Calculated properties

GaAs doped to 10^20.21 cm⁻³ with zinc, grown at 1000 °C in 10^−1 bar of hydrogen with the anion chemical potential a fraction 0.7 of the way from the anion-poor to the anion-rich limit, and subsequently annealed at 475 °C by VASP (PBEsol with hybrid band edges) -> log10 hole carrier concentration (cm-3) 20.16, acceptor ionization energy EA 0.0223 eV, compensating charge density (log10 of the value in cm⁻³) 19, solute supersaturation Δμ -0.111 eV
32-µm-thick diamond-cubic carbon drift layer doped at 2×10¹⁵ cm⁻³ by PBE electron-phonon scattering with PBE bands corrected to HSE06, in an energy-diffusion equation -> electron vd at breakdown 1.79 10⁷ cm/s
TiN: the TiN(001) surface with 1 Hf, 1 N and 2 H added, structure 83aded by our DFT code (PBEsol) -> energy relative to the starting structure 0.29 eV
MoSe2 doped to 10^19.6 cm⁻³ with niobium, grown at 900 °C in 10^−3.5 bar of hydrogen with the anion chemical potential a fraction 0.3 of the way from the anion-poor to the anion-rich limit, and subsequently annealed at 425 °C by our DFT code (r²SCAN) -> log10 hole carrier concentration (cm-3) 19.25, solute supersaturation Δμ -0.674 eV
AgBe71 intermetallic (space group P-62m) by GGA-PBEsol -> calculated bandgap 0.00 eV
zinc peroxide (space group Pa-3) by r²SCAN+rVV10 -> mean atomic volume 9.5 Å³ per atom
Si(111) terminated with 1/3 ML each of CF3, H and P at +0.5% strain by HSE -> ionization energy I 6.26 eV, electron affinity 5.17 eV
(NO2)ClO4 (space group C2/c) by r²SCAN -> total magnetic moment per atom 0.00 Bohr magnetons per atom
smithsonite (zinc carbonate) (space group R-3c) by HSE -> calculated bandgap 5.83 eV
YAsO3 (space group P2_1/c), (100) slab by band alignment in G0W0 (on r²SCAN's bands) -> E_vac − E_VBM at the G0W0 level 6.31 eV, depth of the G0W0 conduction band minimum below the vacuum level at the most stable surface 1.72 eV
Ba2BiInO6 (barium bismuth indium oxide) (space group R-3) by G0W0 with the Wannier-Mott model (from r²SCAN) -> G0W0-BSE energy of the first direct exciton 1.42 eV
ZnIn2Ga2O7 (zinc indium gallium oxide) (space group P-6m2) by r²SCAN -> calculated lowest direct bandgap 1.78 eV